NdRbSe2 [R-3m, No. 166] | r²SCAN+rVV10 | stiffness matrix element C11: 75.4 GPa | stiffness matrix element C12: 20.8 GPa | stiffness matrix element C13: 23.6 GPa | stiffness matrix element C33: 62.7 GPa | stiffness matrix element C44: 25.5 GPa | stiffness matrix element C14: 10.3 GPa
BaYCuTe3 [P21/m] | r²SCAN+rVV10 | bulk modulus: 39 GPa
face-centered cubic Rb | DFT-r2SCAN | ratio of absorption cross-section to particle volume for a small sphere suspended in water at wavelengths of 400 to 700 nm: 33 μm²/μm³ | ratio of absorption cross-section to particle volume for a small sphere suspended in water at wavelengths of 700 to 1350 nm: 72 μm²/μm³
ZnSc6P2S3 [C2/m, No. 12] | DFT-r2SCAN | CIELAB lightness L*: 66 | redness (a*): 6 | b*: 6 | C*_ab: 8